First-principles data

Q: What does r2SCAN+SOC give for C20H6F12O12S4 (P-1)?
A: The magnitude of the valence-band spin splitting is 0.00 meV, the spin-splitting parameter α of the valence band is 0.00 eV Å, the SOC-induced conduction-band spin splitting is 0.00 meV and the coefficient α of the linear-in-k spin splitting in the conduction band is 0.00 eV Å.

Q: What does r2SCAN+SOC give for BaSrBe2Cl8 (R-3)?
A: The magnitude of the valence-band spin splitting is 0.00 meV, the spin-splitting parameter α of the valence band is 0.00 eV Å, the SOC-induced conduction-band spin splitting is 0.00 meV and the coefficient α of the linear-in-k spin splitting in the conduction band is 0.00 eV Å.

Q: What does r2SCAN+SOC give for Na4H2O (Pbam)?
A: The magnitude of the valence-band spin splitting is 0.00 meV, the spin-splitting parameter α of the valence band is 0.00 eV Å, the SOC-induced conduction-band spin splitting is 0.00 meV and the coefficient α of the linear-in-k spin splitting in the conduction band is 0.00 eV Å.

Task: estimate the r2SCAN+SOC result for (HBr)2(Se2Br2) (P1).
Answer: magnitude of the valence-band spin splitting 75 meV and SOC-induced conduction-band spin splitting 63 meV

Task: estimate the r2SCAN+SOC result for ZrHI3 (Ima2).
Answer: magnitude of the valence-band spin splitting 160 meV, spin-splitting parameter α of the valence band 0.99 eV Å and SOC-induced conduction-band spin splitting 4 meV

Task: estimate the r2SCAN+SOC result for C18H16O4 (P-1).
Answer: magnitude of the valence-band spin splitting 0.00 meV, spin-splitting parameter α of the valence band 0.00 eV Å, SOC-induced conduction-band spin splitting 0.00 meV and coefficient α of the linear-in-k spin splitting in the conduction band 0.00 eV Å

Task: estimate the r2SCAN+SOC result for C13H10N2O2 (P-1).
Answer: magnitude of the valence-band spin splitting 0.00 meV, spin-splitting parameter α of the valence band 0.00 eV Å, SOC-induced conduction-band spin splitting 0.00 meV and coefficient α of the linear-in-k spin splitting in the conduction band 0.00 eV Å

Task: estimate the r2SCAN+SOC result for TlO(OH) (Pmn2_1).
Answer: magnitude of the valence-band spin splitting 23 meV, SOC-induced conduction-band spin splitting 0.00 meV and coefficient α of the linear-in-k spin splitting in the conduction band 0.16 eV Å